1. NiSi in Pnma, free-standing 0.67 nm thick (010) film, 4 atomic layers: RPBE on rescaled r2SCAN geometries (remark: this method missed its lab check on elements' work functions) WF 4.63 eV
2. Mo2N in No. 141, isolated 0.75 nm thick (101) slab, 12 atomic layers, Mo termination on both faces, as-cut d12 = 0.94 Å to the mixed Mo/N subsurface layer: DFT (r2SCAN) (remark: this method missed its lab check on elements' work functions) WF 4.09 eV
3. Ru(10-11) bearing a layer of Ru adatoms, surface cell area 0.93 nm²: rev-vdW-DF2 (remark: lies above a mixture of thinner and denser layers in rev-vdW-DF2) Φ(θ = 11.9 nm⁻²) 4.99 eV, adsorbate Bader charge, averaged over the adlayer, at 11.9 adsorbates/nm² -0.05 e
4. initially clean Cu(111) after adsorption of 1.5 I atoms per nm², 0.66 nm² surface cell: r2SCAN+rVV10 (remark: this method missed its lab check on level shifts) work function (WF) 4.76 eV, modification-induced work function change, ΔΦ -0.18 eV
5. initially bare Mo(100), after adsorbing 2.5 N per nm², 0.79 nm² cell: r2SCAN+rVV10 (remark: r2SCAN+rVV10's magnetism here may be an artefact; this method missed its lab check on level shifts) work function (WF) 3.82 eV, modification-induced work function change, ΔΦ -0.33 eV
6. H/RuAl(110) with 1.0 H atoms nm⁻² adsorbed on the originally clean surface, 1.00 nm² surface cell: r2SCAN+rVV10 (remark: r2SCAN+rVV10's magnetism here may be an artefact; this method missed its lab check on level shifts) work function (WF) 4.82 eV, modification-induced work function change, ΔΦ -0.01 eV
7. TiN in Fm-3m, free-standing 0.48 nm diameter [111] nanowire, 14 atoms per repeat, as Ti7N7: RPBE on rescaled r2SCAN geometries (remark: this method missed its lab check on elements' work functions) WF 3.13 eV
8. initially bare Al(110), after adsorbing 1.1 Cl per nm², 0.90 nm² cell: RPBE//r2SCAN+rVV10 (remark: r2SCAN+rVV10 missed its lab check on level shifts) work function (WF) 4.54 eV, modification-induced work function change, ΔΦ 0.51 eV
9. F overlayer of adatoms on Si-terminated NbSi2(10-12), surface cell area 1.53 nm²: rev-vdW-DF2 (remark: the surface itself rearranges; lies above a mixture of thinner and denser layers in rev-vdW-DF2) Φ(θ = 5.9 nm⁻²) 5.37 eV, adsorbate Bader charge, averaged over the adlayer, at 5.9 adsorbates/nm² -0.85 e
10. an adlayer of NO on Si-terminated ZrSi2(021) (axes c < a < b), 0.92 nm² cell: rev-vdW-DF2 (remark: the surface itself rearranges) Φ(θ = 1.1 nm⁻²) 4.81 eV, adsorbate Bader charge, averaged over the adlayer, at 1.1 adsorbates/nm² -2.16 e, Φ(θ = 8.7 nm⁻²) 5.84 eV, adsorbate Bader charge, averaged over the adlayer, at 8.7 adsorbates/nm² -2.07 e, Φ(θ = 9.8 nm⁻²) 5.64 eV, adsorbate Bader charge, averaged over the adlayer, at 9.8 adsorbates/nm² -1.98 e
11. initially bare Ir(111), after adsorbing 5.2 H per nm², 0.76 nm² cell: rev-vdW-DF2//r2SCAN+rVV10 (remark: r2SCAN+rVV10 missed its lab check on level shifts) work function (WF) 5.67 eV, modification-induced work function change, ΔΦ -0.10 eV
12. SiH adsorbed on PtSi(011) with Si termination (axes b < a < c), surface cell area 1.58 nm²: rev-vdW-DF2 (remark: the surface itself rearranges; a forced packing, past saturation) Φ(θ = 12.7 nm⁻²) 4.41 eV, adsorbate Bader charge, averaged over the adlayer, at 12.7 adsorbates/nm² 0.15 e
13. PtAl in P213, free-standing 0.55 nm diameter [100] nanowire, 8 atoms per repeat, as Al4Pt4: DFT (r2SCAN) (remark: this method missed its lab check on elements' work functions; partly reconstructed from the ideal cut) WF 4.45 eV
14. Rh grown pseudomorphically on Cu(110), 2 ML film: r2SCAN+rVV10 workfunction 5.09 eV, nearest-neighbour distance between first-layer atoms and substrate Cu atoms 2.61 angstrom, q_Bader per atom (first layer) -0.12 e, top-layer spin magnetic moment per atom (Hirshfeld, absolute value) 0.47 μ_B, top-layer d-band centroid relative to the Fermi energy -1.98 eV
15. bare Pt(111), full inhibitor layer of bis(dimethylamino)dimethylsilane (bound by SiMe2(NMe2)2 → SiC6H17N2* + ½ H2), 1.67 nm² cell, 1.2 molecules per nm²: r2SCAN+rVV10 (remark: another form might fill its gaps) surface work function 3.36 eV
16. adsorbate layer of OH on Si-terminated C54-type TiSi2(111), surface cell area 1.36 nm²: rev-vdW-DF2 (remark: the surface itself rearranges; at best metastable in rev-vdW-DF2; may be far too high, as forms that rebuild the surface were set aside) Φ(θ = 15.4 nm⁻²) 3.77 eV, adsorbate Bader charge, averaged over the adlayer, at 15.4 adsorbates/nm² -0.81 e, Φ(θ = 17.6 nm⁻²) 4.03 eV, adsorbate Bader charge, averaged over the adlayer, at 17.6 adsorbates/nm² -0.79 e
17. adlayer of NO on the Si-terminated (111) surface of NiSi2, surface cell area 1.15 nm²: rev-vdW-DF2 (remark: the surface itself rearranges; at best metastable in rev-vdW-DF2; lies above a mixture of thinner and denser layers in rev-vdW-DF2) Φ(θ = 9.5 nm⁻²) 5.88 eV, adsorbate Bader charge, averaged over the adlayer, at 9.5 adsorbates/nm² -2.05 e, Φ(θ = 11.3 nm⁻²) 5.99 eV, adsorbate Bader charge, averaged over the adlayer, at 11.3 adsorbates/nm² -1.93 e, Φ(θ = 12.2 nm⁻²) 6.09 eV, adsorbate Bader charge, averaged over the adlayer, at 12.2 adsorbates/nm² -1.81 e
18. initially clean Ni(111) after adsorption of 1.6 H atoms per nm², 0.62 nm² surface cell: r2SCAN+rVV10 (remark: this method missed its lab check on level shifts) work function (WF) 4.96 eV, modification-induced work function change, ΔΦ 0.02 eV
19. Nb grown pseudomorphically on Ir(110), 1-monolayer film: r2SCAN+rVV10 workfunction 3.90 eV, nearest-neighbour distance between first-layer atoms and substrate Ir atoms 2.69 angstrom, q_Bader per atom (first layer) 0.94 e, top-layer spin magnetic moment per atom (Hirshfeld, absolute value) 0.73 μ_B, top-layer d-band centroid relative to the Fermi energy 0.34 eV
20. layer of adsorbed CHC on Si-terminated hexagonal MoSi2(10-11), surface cell area 1.07 nm²: rev-vdW-DF2 Φ(θ = 0.9 nm⁻²) 4.96 eV, adsorbate Bader charge, averaged over the adlayer, at 0.9 adsorbates/nm² -2.31 e, Φ(θ = 1.9 nm⁻²) 4.89 eV, adsorbate Bader charge, averaged over the adlayer, at 1.9 adsorbates/nm² -2.33 e, Φ(θ = 2.8 nm⁻²) 4.66 eV, adsorbate Bader charge, averaged over the adlayer, at 2.8 adsorbates/nm² -2.49 e
21. CH3O* on Al/Rh-terminated RhAl(110), surface cell area 1.01 nm²: rev-vdW-DF2 Φ(θ = 5.9 nm⁻²) 2.66 eV, adsorbate Bader charge, averaged over the adlayer, at 5.9 adsorbates/nm² -0.86 e, Φ(θ = 6.9 nm⁻²) 2.96 eV, adsorbate Bader charge, averaged over the adlayer, at 6.9 adsorbates/nm² -0.85 e
22. IrAl in No. 221, isolated 0.64 nm thick (110) slab, slab of 3 atomic layers, ordered Cl adlayer (7.9 atoms/nm²) on the top surface: RPBE on rescaled r2SCAN geometries (remark: this method missed its lab check on elements' work functions) average work function of the top and bottom surfaces 5.04 eV
23. W grown pseudomorphically on Pd(110), 2 ML film: r2SCAN+rVV10 (remark: the slab's magnetism may be an artefact) workfunction 4.37 eV, nearest-neighbour distance between first-layer atoms and substrate Pd atoms 2.71 angstrom, q_Bader per atom (first layer) 0.48 e, top-layer spin magnetic moment per atom (Hirshfeld, absolute value) 0.19 μ_B, top-layer d-band centroid relative to the Fermi energy 0.23 eV
24. OH(ads) layer on TiSi(210) (Si-term., b < c < a), surface cell area 0.97 nm²: rev-vdW-DF2 (remark: at best metastable in rev-vdW-DF2; lies above a mixture of thinner and denser layers in rev-vdW-DF2) Φ(θ = 12.3 nm⁻²) 3.71 eV, adsorbate Bader charge, averaged over the adlayer, at 12.3 adsorbates/nm² -0.74 e